We ran r²SCAN on an Be atom occupying an Ti site in amorphous Ti38B25N37 (mean over sites) (remark: a learned potential made the glass) and found that its local magnetic moment of Be is 0 Bohr magnetons and its distance between Be and the closest atom is 1.65 Å. When an Be atom inserted into amorphous NbN (relaxed from the largest voids, mean over sites) is calculated with r²SCAN (remark: a learned potential made the glass), the on-site magnetic moment of beryllium in its relaxed configuration is 0 Bohr magnetons and the shortest interatomic distance from Be after relaxation is 1.68 Å.